{"formula": "monoclinic Br5 Ca1 Pd1", "sg": "C2/c, No. 15", "xc": "r2SCAN", "d_avg (Br site to first-shell neighbours) [angstrom]": 2.613}